Computed values

Ge6SSe4Te [P3m1, trigonal] was studied in N12, where its calculated largest energy gap near the Fermi level equals 0.262 eV and its calculated energy gap between occupied and unoccupied states equals 0.262 eV.
A neutral Sn-on-Si antisite (site 2 of 9) in SnGe6Si9 [Pm] (32-atom cell) was studied in B3LYP, where its calculated largest energy gap near the Fermi level equals 1.172 eV and its calculated energy gap between occupied and unoccupied states equals 1.172 eV.
A substitutional Ni impurity at the Ge site (NiGe) in hexagonal germania (16.7% Ni doping) was studied in DFT-HSE06, where its calculated largest energy gap near the Fermi level equals 1.315 eV, its calculated energy gap between occupied and unoccupied states equals 1.315 eV, its M_tot per cell equals 4 μB and its largest on-site spin moment equals 2.182 μB. Measurements on undoped GeO2 (hexagonal, quartz type, P3121) find a band gap of 6.6 eV.
Cd5SSe4 [I-4, tetragonal] was studied in DFT-HSE06, where its calculated largest energy gap near the Fermi level equals 1.593 eV and its calculated energy gap between occupied and unoccupied states equals 1.593 eV.
Within r²SCAN+rVV10, Rb2Cd2OSe2 [C2/m] is found to have a calculated largest energy gap near the Fermi level of 1.811 eV and a calculated energy gap between occupied and unoccupied states of 1.811 eV.
A substitutional Sb impurity at the S site (SbS) (site 1 of 6) in CdS6Se2Zn7 [Cm, monoclinic] (1-in-12 replacement) was studied in DFT-PBEsol (remark: doubtful), where its calculated largest energy gap near the Fermi level equals 0.538 eV.
Within DFT-HSE06, a substitutional I impurity at the Se site (ISe) in CrRbSe2 [P-3m1, trigonal] (1-in-18 replacement) is found to have a calculated largest energy gap near the Fermi level of 0.816 eV, a M_tot per cell of 28 μB and a largest on-site spin moment of 3.475 μB.
Within PBEsol+D3(BJ), a neutral Cs monovacancy (VCs) (7-fold site) in AsCs2Te3 [P2_1/c, monoclinic] (simulation box of 24 atoms) is found to have a calculated largest energy gap near the Fermi level of 0.677 eV and a calculated energy gap between occupied and unoccupied states of 0.000 eV.
Cs2O13V5 [I4mm, tetragonal] was studied in HSEsol, where its calculated largest energy gap near the Fermi level equals 2.380 eV, its calculated energy gap between occupied and unoccupied states equals 2.380 eV and its largest on-site spin moment equals 0.705 μB.
Within DFT-HSE06, a neutral Cd monovacancy (VCd) (site 4 of 6) in Cd6S4SeTe [P3m1, trigonal] (simulation box of 36 atoms) is found to have a calculated largest energy gap near the Fermi level of 0.969 eV and a calculated energy gap between occupied and unoccupied states of 0.000 eV.
Within DFT-HSE06, Br substituting for C in 3C-SiC [F-43m] (12.5% Br) is found to have a calculated largest energy gap near the Fermi level of 1.673 eV and a calculated energy gap between occupied and unoccupied states of 0.000 eV. In the lab, undoped SiC (3C, F-43m) shows a band gap of 2.39 eV (298 K).
Within DFT-HSE06, a neutral Rb vacancy in RbTlO [C2/m] (36-atom cell) is found to have a calculated largest energy gap near the Fermi level of 1.908 eV and a calculated energy gap between occupied and unoccupied states of 0.000 eV.
A neutral Mg-on-Li antisite in FrLiMgTe2 [I-4m2] (25-atom cell) was studied in DFT (LDA), where its calculated largest energy gap near the Fermi level equals 2.106 eV and its calculated energy gap between occupied and unoccupied states equals 0.000 eV.
Cd2HgS3 [Cm, monoclinic] was studied in DFT (LDA), where its calculated largest energy gap near the Fermi level equals 0.292 eV and its calculated energy gap between occupied and unoccupied states equals 0.292 eV.
titanium disulfide (TiS2) [I4/m, tetragonal] was studied in r²SCAN+D3(BJ)-ATM, where its calculated largest energy gap near the Fermi level equals 0.461 eV and its calculated energy gap between occupied and unoccupied states equals 0.461 eV. In the lab, TiS2 (P-3m1) shows a band gap of 0.2 eV (approximate, degenerate semiconductor).
A neutral Sr monovacancy (VSr) (site 1 of 2) in AuP5Sr8 [I-4, tetragonal] (simulation box of 28 atoms) was studied in DD-RSH-CAM, where its calculated largest energy gap near the Fermi level equals 0.912 eV, its M_tot per cell equals 2 μB and its largest on-site spin moment equals 0.254 μB.
Within r²SCAN+rVV10, ReSTe [F-43m, cubic] is found to have a calculated largest energy gap near the Fermi level of 0.237 eV and a calculated energy gap between occupied and unoccupied states of 0.237 eV.
A neutral Se vacancy in MgZn3Se4 [P-43m] (32-atom cell) was studied in evGW@r²SCAN, where its calculated largest energy gap near the Fermi level equals 3.422 eV and its calculated energy gap between occupied and unoccupied states equals 3.422 eV.
Within DFT-HSE06, a substitutional Ag impurity at the Zn site (AgZn) in GeIn2N4Zn [I-42m, tetragonal] (1-in-4 replacement) is found to have a calculated largest energy gap near the Fermi level of 0.515 eV and a calculated energy gap between occupied and unoccupied states of 0.000 eV.
Within DFT-r2SCAN, Sr substituting for Ba in Ruddlesden-Popper Ba2SnO4 [I4/mmm] (1 in 10) is found to have a calculated largest energy gap near the Fermi level of 3.465 eV and a calculated energy gap between occupied and unoccupied states of 3.465 eV.
Within DD-RSH-CAM, a neutral S vacancy (next to 3 Cd and 1 Zn) in CdZn3S2Te2 [P3m1] (32-atom cell) is found to have a calculated largest energy gap near the Fermi level of 1.437 eV and a calculated energy gap between occupied and unoccupied states of 1.437 eV.
Within BLYP, a neutral Ba vacancy (site 2 of 3) in Ba3MgTaNbO9 [P3m1] (30-atom cell) is found to have a calculated largest energy gap near the Fermi level of 2.802 eV and a calculated energy gap between occupied and unoccupied states of 0.000 eV.
Within GW (G0W0 from r²SCAN), a substitutional Ta impurity at the Ca site (TaCa) in CaGe2O5 [P-1, triclinic] (1-in-4 replacement) is found to have a calculated largest energy gap near the Fermi level of 2.145 eV and a calculated energy gap between occupied and unoccupied states of 1.528 eV.
A substitutional Ta impurity at the vanadium site (Ta_V) in scheelite-type lutetium orthovanadate (1-in-4 replacement) was studied in HSEsol, where its calculated largest energy gap near the Fermi level equals 4.192 eV and its calculated energy gap between occupied and unoccupied states equals 4.192 eV. Measurements on undoped LuVO4 (I41/amd) find a band gap of 3.8 eV (single crystal).